Simulation summary

## Cr5Se8Zn (C2/m, no. 12), gap: HSE06, wavelength: 365, period: 100, width: 30, height: 150
Meep, on r2SCAN results
wire-grid polarizer extinction ratio at 365 nm: 22.9 dB
optical transmission through the wire-grid polarizer (WGP) at 365 nm: 68 %

## Nb2O7Tl4 (P-3m1, no. 164)
DFT (r2SCAN) results
shear modulus μ: 14 GPa
Young's modulus (Y): 36 GPa

## calcium scandate (Fd-3m, no. 227)
hybrid DFT (HSE06) results
lattice thermal conductivity along the a axis at 300 K from the Boltzmann transport equation with HSE06: 14.18 W/m-K
bb component of the lattice thermal conductivity tensor at 300 K (BTE with HSE06 force constants): 14.18 W/m-K
lattice thermal conductivity along the c axis at 300 K (BTE, HSE06): 14.18 W/m-K
HSE06 BTE mean free path Λ_50 at 50% thermal conductivity accumulation at 300 K: 65.4 nm
mean lattice contribution to the thermal conductivity at 300 K with all elements monoisotopic (Boltzmann equation, HSE06): 14.28 W/m-K
fractional four-phonon scattering rate Γ_4/Γ_tot of heat-carrying phonons at 300 K from the HSE06 Boltzmann transport equation (BTE): 3.1 %

## BaO6TeV (P-31c, no. 163)
DFT (r2SCAN) results
formation energy from the elements: -2.23 eV/atom

## Ba5Sb4 (Cmce, no. 64)
r2SCAN+rVV10 results
shear modulus μ: 16 GPa
Young's modulus (Y): 40 GPa

## GeIr3Pu2 (R-3m, no. 166)
DFT (r2SCAN) results
calculated density: 17.54 g/cm3
energy relative to competing phases: -17 meV atom⁻¹
energy of cohesion: 6.06 eV/atom
DOS(E_F): 1.02 per eV per atom

## Ge2Mn2Tb (I4/mmm, no. 139)
DFT (r2SCAN) results
calculated density: 7.59 g/cm3
energy relative to competing phases: -47 meV atom⁻¹
DOS(E_F): 0.49 per eV per atom

## arsenopyrite-type rhodium diphosphide (P2_1/c, no. 14)
DFT (r2SCAN) results
calculated minimum direct band gap: 0.84 eV